DFT results

According to DFT-r2SCAN, Ag₃Pd₆Mn (#11) has a volume of 16 Å³/atom.